Computed values

free-standing TiO2 in the rutile structure (P42/mnm, (100) slab, thickness = 6 cation layers), 2 by 2 cell, each surface having taken up 1 NH3 for every 54 Å²
functional: r2SCAN+rVV10
remark: not checked against measurements; these methods wrongly put other TiO2 phases below rutile
energy relative to the bulk rutile (P42/mnm) phase and free NH3 at 0 K: 206.4 meV per cation